compound & space group & method & mass density [g/cc] & decomposition energy (negative if stable) [meV per atom] & E_coh [eV per atom] & expt. \\
\hline
H4 Mg3 O9 Si2 & P31m, No. 157 & r²SCAN+rVV10 & 2.62 & -6 & 5.24 & density = 2.55 g/cm³ (lizardite) \\